First-principles data

- a-InGaZnO4 cooled at a rate of 270 × 10¹² K/s, O atom (bonded to 1 In and 2 Ga; 3.05 Å from the defect) at interstitial H (charge -1; as a hydroxyl; nearest metals In at 2.6 Å, In at 2.7 Å, Ga at 2.8 Å, In at 2.8 Å and In at 3.0 Å): r²SCAN (remark: such values missed their lab check; a learned potential made the glass; metals trap two of the electrons, and in HSE06 such forms are almost never as stable as charge +1; includes a lasting rearrangement of the glass) ¹⁷O quadrupolar coupling constant C_Q 5.14 MHz, quadrupolar asymmetry parameter η_Q 0.49
- gaseous InHEt2⁺, doublet, cation of: diethylhydridoindium: ωB97X-D3(BJ) In–H distance (center to ligand) 1.681 Å, minimum In–C distance between central atom and ligand 2.106 Å, longest In–C distance from the central atom to a ligand 2.501 Å, bond angle ∠(C–In–C) 102 degrees, C-In-H bond angle (min.) 96 degrees, largest C–In–H bond angle 161 degrees
- gaseous MnBr(CO)⁺, sextet, cation of: bromo(carbonyl)manganese: ωB97X-D3(BJ) zero-point vibrational energy 0.221 eV, lowest harmonic vibrational frequency 35 cm-1, highest ν_harm 2366 cm-1
- zincblende Ge0.5Si0.5, point defect W_Ge, ordered configuration, charge state 0, spin S = 2/2, n_def = 1 × 10²⁰ cm⁻³: PBEsol (partly with r2SCAN force constants) + T-matrix and Boltzmann transport (remark: the same calculation in r2SCAN missed its lab check; leaves out scattering by the defect's spin or reorientation; from a small supercell, whose images affect the defect strongly; the real, disordered material conducts heat much less well) mode-averaged phonon scattering rate at 0.5 THz due solely to defect-induced mass disorder 0.030 ns⁻¹, mode-averaged phonon scattering rate at 1 THz due solely to defect-induced mass disorder 0.67 ns⁻¹, mode-averaged phonon scattering rate at 1.5 THz due solely to defect-induced mass disorder 7.6 ns⁻¹, mode-averaged phonon scattering rate at 2 THz due solely to defect-induced mass disorder 110 ns⁻¹, mode-averaged phonon scattering rate at 3 THz due solely to defect-induced mass disorder 32 ns⁻¹, mode-averaged phonon scattering rate at 4 THz due solely to defect-induced mass disorder 31 ns⁻¹
- the reaction CH3CH* → CH3* + CH* on Ir(211): r2SCAN+rVV10//rev-vdW-DF2 (remark: the same calculation in rev-vdW-DF2 missed its lab check) E_TS − E_IS, with the adsorbed reactant as initial state 0.94 eV
- uncovered (111) face of rhodium, Cl atom (bonded to Al) of intact adsorbed AlMeCl2, coverage = 1.01/nm2: r2SCAN ΔSCF on r2SCAN+rVV10 geometries (remark: not checked against measurements) core-level Cl 2p3/2 binding-energy shift (relative to Cl bonded to Al in gaseous AlMeCl2, after adding the adsorbate-free surface's work function) -2.43 eV, initial-state part of the Cl 2p3/2 shift (relative to Cl bonded to Al in gaseous AlMeCl2, after adding the adsorbate-free surface's work function) -0.34 eV, final-state (screening) part of the Cl 2p3/2 shift (relative to Cl bonded to Al in gaseous AlMeCl2, after adding the adsorbate-free surface's work function) -2.09 eV
- silylation channel of the gas-phase NbCl5 + SiH4 reaction leading to Nb(SiH3)Cl4 + HCl: transition-state theory with Eckart tunneling on ωB97M-V//ωB97X-D3(BJ) (remark: not checked against measurements) log10(k_∞/k_coll) at 100 °C -21.4, log10(k_∞/k_coll) at 200 °C -17.6, log10(k_∞/k_coll) at 300 °C -15.1, log10(k_∞/k_coll) at 400 °C -13.3
- amorphous mixed oxide of indium, gallium and zinc in the atomic proportions 5:1:6, O atom (bonded to 2 In and 1 Zn at 1.94 to 2.20 Å), pristine, quenched model 1: r²SCAN (remark: such values missed their lab check; a learned potential made the glass; the sign means little, as η is near 1) ¹⁷O quadrupolar coupling constant C_Q 3.43 MHz, quadrupolar asymmetry parameter η_Q 0.99
- Mo (Im-3m), Ir substituting for Mo at the unstable stacking fault for 1/2[11-1] slip on (112): r²SCAN Bader charge of Ir at the site nearest the fault plane -1.32 e, nearest-neighbor distance of Ir on the site nearest the fault plane 2.63 Å, Bader charge of Ir far from the fault -1.39 e, Ir nearest-neighbour distance far from the fault plane 2.761 Å, defect relaxation volume away from the fault, in the bulk-like region -1.3 Å^3
- amorphous mixed oxide of indium, gallium and zinc in the atomic proportions 1:3:2, hydroxyl's O at interstitial H (charge -1; with two electrons trapped on metals): HSE06 on r2SCAN geometries (remark: such values missed their lab check; a learned potential made the glass; some sites may ionize in a larger cell; some sites include a lasting rearrangement of the glass; most sites are probably less stable than at charge +1) average absolute ¹⁷O quadrupole coupling constant C_Q for 21 sites 5.84 MHz, lowest absolute value of C_Q(¹⁷O) across 21 sites 2.19 MHz, largest absolute ¹⁷O quadrupole coupling constant C_Q among 21 sites 7.24 MHz, 1σ variation over 21 sites in the unsigned ¹⁷O NMR quadrupolar coupling C_Q 1.23 MHz, absolute value of C_Q(¹⁷O), averaged over the 7 sites with 1 Ga + 1 Zn coordination 6.37 MHz, size of the quadrupole coupling C_Q of ¹⁷O (mean over the 3 sites where it's bonded to 1 In, 1 Ga and 1 Zn) 4.57 MHz
- dissociative (e,2e) reaction of gas-phase SeHI leading to neutral SeI and the H⁺ ion: r2SCAN-D4//ωB97X-D3(BJ) (remark: not checked against measurements) thermodynamic threshold energy at 0 K 16.45 eV
- nitrogen incorporated in place of oxygen in an amorphous In-Zn-O network (In-to-Zn ratio of 5 to 1), at the oxygen site whose three bonds to indium measured 2.06, 2.13 and 2.24 Å before defect formation: HISS (remark: a learned potential made the glass; not checked against measurements, and a related check on crystals missed; one site in one model) reaction energy for filling the oxygen vacancy with ½N2 (charge state 0 → -1, Fermi level at the CBM, negative if favorable) 0.93 eV
- Al solute at the (20-21)[1-210] STGB in hcp Ru, substitutional solute on the Ru site, 4.18 atoms nm⁻²: LAK + Landauer transport (remark: the same calculation in r2SCAN missed its lab check on pure metals' clean boundaries; may not be converged) increase in resistance-area product over the clean boundary 0.289 fΩ m², AR 0.756 fΩ m², average reflection probability R 53.2 %, Landauer G/A 0.7039 ×10¹⁵ S/m²
- H-terminated Si(111), reaction AsH3(g) + H* → AsH2* + H2(g) (exchange with a surface group; the two bonds swap partners) at a surface Si atom, computational cell spanning 1.15 nm^2: HSE06-D3(BJ)//r2SCAN+rVV10 with a ωB97M-V cluster correction (remark: not checked against measurements) reactant E_ad (negative for exothermic adsorption) -0.20 eV, energy of reaction ΔE_r (reactants and products both separated) -0.44 eV, E(adsorbed products before desorption) − E(separated reactants) -0.50 eV, energy required to desorb the gaseous product 0.05 eV
- gaseous WF3Cl2⁻, triplet, anion of: dichlorotrifluorotungsten: B2GP-PLYP-D3(BJ)//ωB97X-D3(BJ) (remark: the singlet is spin-contaminated, so the true gap is probably about twice this) S–T gap E_singlet − E_triplet (without ZPVE) 0.38 eV
- fluorite CaF2, (O_F + H_i) complex, charge 0, C3v symmetry, local vibrational mode: the 2nd highest of 2, a bend or wag of H across its bond to O, 2-fold degenerate: PBEsol at r2SCAN's lattice harmonic frequency ω 761 cm-1
- dissociative electron attachment to gas-phase NiF3 yielding NiF2⁻ + F: ωB97M-V//ωB97X-D3(BJ) (remark: not checked against measurements) thermodynamic threshold energy at 0 K -0.42 eV
- organosilicate glass (SiCOH) with CH3/Si = 2/3 (Si27C18O45H54 model), reaction Si-O + H2S → Si-SH + H-O of one molecule with one Si-O bond, for one representative 1.62 Å Si–O bond, attacked Si coordinated by 3 O and 1 C, leaving O by 2 Si, Si–O–Si angle 150°: transition-state theory on r2SCAN+rVV10 (remark: not checked against measurements; the glass is a bond-switching model; rough, as the saddle's unstable mode wasn't resolved; no tunnelling or back reaction) log10 of the frequency factor in s⁻¹ at 900 °C, zero-point term included 11.4
- gas-phase abstraction from BBr3 by SiH3 to form BBr2 and SiH3Br: r2SCAN-D4//ωB97X-D3(BJ) (remark: the same calculation in ωB97M-V missed its lab check on activation energies; the saddle lies below the separated products) H(TS) − H(separated reactants) at 298 K on the doublet (S = 1/2) surface 14.6 kJ mol⁻¹
- vacuum-separated HfO2 (-111) slab containing 5 cation layers and constructed from the monoclinic structure (space group P21/c), biaxially strained by +1.5%, no adsorbates: r2SCAN+rVV10 (remark: not checked against measurements) surface formation energy (mean of both faces, relative to the equally strained crystal) 1.55 J m-2, energy with respect to strain-free monoclinic bulk (P21/c) 455.9 meV per cation, bulk energy change from the unstrained monoclinic (P21/c) phase to the parent crystal at the slab's strain 20.3 meV per cation, vacuum-level difference ΔE_vac between the two sides (absolute value) 0.00 eV
- bare (10-10) face of GaN: PBEsol ΔSCF on r2SCAN+rVV10 geometries (remark: its lab check passed, but had no case like this) N 1s binding energy (interior line, about 5 Å deep, referenced to the vacuum level, calibrated to one measured line) 402.08 eV
- gaseous BFCl⁻, singlet, anion of: chlorofluoroboron: ωB97X-D3(BJ) B–F distance 1.346 Å, B–Cl distance 2.069 Å, Cl–B–F interatomic angle 102 degrees
- Na + Zr system (two neutral atoms in free space), lowest electronic state obtained, classical binary collision, repulsive part of the potential only, energy in the centre-of-mass frame: scalar-relativistic CCSD(T) (remark: not checked against measurements; less sure, as one determinant describes the pair poorly) σ_m at 100 eV 3.46 Å², σ_m at 300 eV 1.90 Å², σ_m at 1000 eV 0.946 Å², σ_m at 3000 eV 0.435 Å²
- InAs, point defect Ni_In, optimal growth conditions for doping, Ni at -0.37 eV and In at -0.46 eV on a chemical-potential scale where the pure elements are 0: r2SCAN+rVV10 with HSE06 band edges (remark: not checked against measurements) formation energy (charge 0, Fermi level at VBM) 1.76 eV, formation energy (charge -1, Fermi level at VBM) 2.14 eV, E_form (E_F at midgap) 1.76 eV